Computed values

[ωB97M-V/SMD//B3LYP-D4] silicon nitride wet-etch step in which water, aided by H3PO4, cleaves the Si-N bond of the model cluster Si(NH2)3-N(SiH3)2 in aqueous solution, 3 added explicit waters, c(etchant) = 1 mol/L, along the associative path (remark: this method missed its lab check): electronic energy of the sixth intermediate relative to the separated reactants (adduct) = -146.8 kJ/mol, electronic energy of the seventh transition state relative to the separated reactants (Si-N breaks) = -111.2 kJ/mol